Simulation summary

## a-In-Ga-O (cation ratio In:Ga = 1:5), Ga atom (bonded to 5 O at 1.86 to 2.09 Å), defect-free, quenched sample 4
HSE06 on r2SCAN geometries results
remark: such values missed their lab check; a learned potential made the glass
quadrupole coupling C_Q of ⁷¹Ga: -13.9 MHz

## amorphous Ga-Zn oxide (Ga:Zn = 5:1), Ga atom (bonded to 4 O; 3.55 Å from the defect) at interstitial H (charge -1; as H on metal; nearest metals Ga at 1.7 Å, Zn at 1.7 Å, Ga at 3.0 Å, Ga at 3.1 Å and Ga at 3.2 Å)
HSE06 on r2SCAN geometries results
remark: such values missed their lab check; a learned potential made the glass; usually not the lowest form at this charge; includes a lasting rearrangement of the glass
quadrupole coupling C_Q of ⁷¹Ga: -17.8 MHz

## amorphous In-Ga oxide (In:Ga = 1:2), Ga atom (bonded to 5 O at 1.85 to 2.11 Å) (the higher in coupling of 2 such), defect-free, quenched sample 3
HSE06 on r2SCAN geometries results
remark: such values missed their lab check; a learned potential made the glass
quadrupole coupling C_Q of ⁷¹Ga: 25.5 MHz

## amorphous Ga-Zn oxide (Ga:Zn = 2:1), Ga atom (bonded to 4 O; to 5 O without the defect; 2.45 Å from the defect) at an O vacancy (charge +2; the missing O was bonded to 3 Ga and 1 Zn; nearest metals Ga at 2.4 Å, Ga at 2.4 Å, Ga at 2.5 Å, Zn at 2.7 Å and Zn at 3.0 Å)
HSE06 on r2SCAN geometries results
remark: such values missed their lab check; a learned potential made the glass; includes a lasting rearrangement of the glass
quadrupole coupling C_Q of ⁷¹Ga: 15.5 MHz